First-principles data

intermetallic Ba3PdZn2 [Pnma, orthorhombic] by r2SCAN → net moment 0.00 μB/atom
Ag2CdGeTe4 [I-4, tetragonal] by HSE06+D3 → theoretical least direct gap 0.96 eV, theoretical band gap with spin-orbit coupling 0.72 eV, density 6.17 g/cm³, energy above competing phases 27 meV/atom
arsenopyrite-type RuSbS, (010) surface plane, slab: large by RPBE → adsorption energy of CO by RPBE -1.58 eV
W2Si (tungsten silicide) [Fddd, orthorhombic], (101) surface plane by PET-MAD, on structures that it relaxed and DFT didn't (remark: on (101), next to W) → barrier to splitting adsorbed H2O by a learned potential, which relaxed the structures 0.60 eV, transition-state energy for splitting H2O by a learned potential, which relaxed the structures -0.49 eV, energy of H2O's fragments side by side by a learned potential, which relaxed the structures -2.20 eV
NaGaO2 (sodium metagallate) [R-3m, rhombohedral] by r2SCAN+rVV10 → net moment 0.00 μB/atom
NaAlTe2 (sodium aluminum telluride) [I4/mcm, tetragonal], (100) surface plane by r2SCAN (remark: on (100), next to Na and Te) → barrier to splitting gaseous H2 in r2SCAN 2.25 eV, energy of H2's fragments side by side in r2SCAN 1.77 eV, transition-state energy for splitting H2 in r2SCAN 2.25 eV
Ba4In6O13 (barium indium oxide) [Iba2, orthorhombic] by HSE06 → theoretical least direct gap 1.65 eV, theoretical band gap with spin-orbit coupling 1.65 eV
Ag8Zn3Sc4TiF28 [Pm, monoclinic], (011) surface plane by r2SCAN (remark: may be polar) → surface energy 0.37 J/m2